Computed values

At the MACE-MPA-0 (machine-learned potential) level, Ag2CdGeTe4 [I-42m] shows a bulk modulus B of 34 GPa.
According to PET-MAD-S 1.6 (machine-learned potential), Au1 In1 Sc2 [P4/mmm, No. 123] has a bulk modulus B of 76 GPa.
According to MACE-MPA-0 (machine-learned potential), Ag1 Li1 O4 Th1 Tl2 [Cm, No. 8] has a bulk modulus B of 22 GPa.
At the PBEsol level, Bi2 O8 Sb4 Se1 [P-1, No. 2] shows a bulk modulus B of 22 GPa.
At the PET-MAD-S 1.6 (machine-learned potential) level, Al7 As2 P2 Sb3 [I-4m2, No. 119] shows a bulk modulus B of 62 GPa.
According to r2SCAN, Pt2Cl5F3 [Cm] has a bulk modulus B of 37 GPa.
At the PET-OMat-S+D3(BJ) (machine-learned potential) level, I1 Sb1 Zn1 [Cmcm, No. 63] shows a bulk modulus B of 22 GPa.
At the HSE06 level, HfZrZnIn [I4/mmm] shows a bulk modulus B of 103 GPa.
At the SevenNet-l3i5 (machine-learned potential) level, Cu1 O1 Sc2 [R3m, No. 160] (remark: doubtful: it relaxed to a cell whose proportions differ from the given one's by over 8%) shows a bulk modulus B of 179 GPa.
At the PET-MAD-S 1.6 (machine-learned potential) level, Al1 As6 In6 P1 [R3m, No. 160] shows a bulk modulus B of 59 GPa.
According to r2SCAN, Cu1 Nb3 [Pm-3n, No. 223] has a bulk modulus B of 177 GPa.
At the PET-OMat-S (machine-learned potential) level, Ru2 Y3 Zn1 [P4/mmm, No. 123] shows a bulk modulus B of 82 GPa.